First-principles data

compound; system; method; remark; thermodynamic threshold energy at 0 K [eV]
the gas-phase ion-pair formation e⁻ + SnH3(CF3) → SnH2(CF3)⁺ + H⁻ + e⁻; -; CCSD(T)//ωB97X-D3(BJ); not checked against measurements; 10.57
dissociative (e,2e) reaction of gas-phase BrCN leading to neutral CN and the Br⁺ ion; parent molecule: cyanogen bromide; PBE0-D3(BJ)//ωB97X-D3(BJ); -; 15.72